{"compound": "Ca2MgGa3Al4", "space_group": "P-4m2", "method": "DFT (LDA)", "electronic density of states near the Fermi level (within about 0.4 eV) [states/eV per atom]": 0.305}
{"compound": "InGa4AsSb4", "space_group": "Cm", "system": "neutral Ga-site vacancy (site 2 of 4), 30-site supercell, all Δμ = 0 relative to the elemental phases", "method": "SCAN+rVV10", "remark": "doubtful: it includes the strain energy of another functional's geometry", "E_f [eV]": 2.12}
{"compound": "Hf4Zr2CN5", "space_group": "C2/m", "method": "HSEsol", "electronic density of states near the Fermi level (within about 0.4 eV) [states/eV per atom]": 0.245}
{"compound": "Sc4AsPSe2", "space_group": "P2/m", "method": "SevenNet-0 (machine-learned potential)", "enthalpy of mixing ΔH_mix from the R-3m end members Sc2AsSe and Sc2PSe [meV per atom]": -0.739}
{"compound": "ScPd5Te", "space_group": "P4/mmm", "system": "I substituting for Te, 1/4 substitution", "method": "HSE12s", "electronic density of states near the Fermi level (within about 0.4 eV) [states/eV per atom]": 0.261}
{"compound": "Ru3Pt2Ni", "space_group": "P3m1", "method": "DFT-r2SCAN", "bulk modulus K [GPa]": 290}
{"compound": "Mn2CoAl3", "space_group": "P4/mmm", "system": "Cd substituting for Al (12-fold site), 1/12 substitution", "method": "DFT-PBEsol", "substitution energy E_sub [eV]": 1.50}
{"compound": "Ba4O3", "space_group": "P-43m", "system": "Sr substituting for Ba, 1/16 substitution", "method": "HISS", "calculated width of the largest electronic gap close to E_F [eV]": 2.265, "calculated energy separation between the highest filled and lowest empty states [eV]": 0.449}
{"compound": "Ag2CuInSe4", "space_group": "I-42m", "system": "(100) surface plane, slab thickness = 3.6 Å", "method": "optB88-vdW", "electron affinity (EA) [eV]": 5.70}
{"compound": "Nb3Se4", "space_group": "P6_3/m", "system": "Lu substituting for Nb, 1/12 substitution", "method": "DFT-HSE06", "substitution energy E_sub [eV]": -1.37}
{"compound": "PbSnS2", "space_group": "P-3m1", "system": "(10-10) surface plane, slab thickness = 4.7 Å", "method": "HISS", "remark": "doubtful: it includes the strain energy of another functional's geometry", "γ_surf [J m⁻²]": 0.14}
{"compound": "TiRu3RhAl3", "space_group": "P4mm", "system": "(110) surface plane, slab thickness = 8.5 Å", "method": "DFT-r2SCAN", "average nearest-neighbor distance [Å]": 2.551, "distance between the top and bottom atomic planes of the slab [Å]": 6.498, "minimum interatomic distance [Å]": 2.509}
{"compound": "NbMo3S4Se4", "system": "2D slab", "method": "DFT-HSE06", "electronic density of states near the Fermi level (within about 0.4 eV) [states/eV per atom]": 0.198}
{"compound": "MgScIrNi", "space_group": "F-43m", "system": "Pt substituting for Ir, 1/8 substitution", "method": "DFT-PBEsol", "electronic density of states near the Fermi level (within about 0.4 eV) [states/eV per atom]": 0.446}
{"compound": "HgGeTe", "space_group": "P3m1", "system": "Ga substituting for Hg, 11.1% Ga", "method": "DFT-r2SCAN", "electronic density of states near the Fermi level (within about 0.4 eV) [states/eV per atom]": 0.260}
{"compound": "CoGe2 (cobalt digermanide)", "space_group": "I4/mcm", "system": "(101) surface plane, slab thickness = 3.8 Å", "method": "DFT-PBEsol", "electron work function [eV]": 4.77}